Simulation summary

(112̄0) trigonal beryllium zinc sulfide BeZn₂S₃ surface in P3m1, No. 156, 5.5 Å film
functional: LDA
remark: doubtful: it includes the strain energy of another functional's geometry
specific surface energy: 0.7 J m-2

silver subfluoride (Ag₂F) in P3̄m1, No. 164, (112̄0) surface plane, 5.9 Å film
functional: PBEsol
specific surface energy: 0.8 J m-2

(112̄0) trigonal magnesium cadmium zinc oxide Mg₂CdZnO₄ surface in P3m1, No. 156, 6.6 Å film
functional: SevenNet-l3i5 (machine-learned potential)
specific surface energy: 0.9 J m-2

(010) orthorhombic titanium vanadium oxide TiVO₄ surface in Cmmm, No. 65, 6.4 Å film
functional: PET-OMat-S (machine-learned potential)
specific surface energy: 0.4 J m-2